Calculated properties

amorphous InGaZnO4 of low density (5.53 g/cm³), O atom (bonded to 2 In, 1 Ga and 1 Zn at 1.91 to 2.55 Å), defect-free, quenched sample 1 by HSE06 on r²SCAN geometries (remark: such values missed their lab check; a learned potential made the glass) -> quadrupole coupling C_Q of ¹⁷O 3.11 MHz